First-principles data

compound; space group; functional; result
FeGe2; I4/mcm; DFT-PBEsol; "largest spin polarisation along any direction of a current that phonons alone scatter 0.00 %; size of the mean spin polarisation of a current that phonons alone scatter 0.00 %; phonon-limited resistivity at 300 K along the best direction 37.96 μΩ cm"
V3MoO6; R3, rhombohedral; r2SCAN+U; "largest longitudinal piezoelectric strain coefficient 1.6 pC/N; largest longitudinal piezoelectric stress coefficient 0.52 C/m²; largest transverse coefficient e31,f of a clamped film 0.12 C/m²; hydrostatic piezoelectric coefficient 1.89 pC/N; least principal strain coefficient in a field along the polar axis -1.2 pC/N; largest piezoelectric shear coefficient 2.6 pC/N"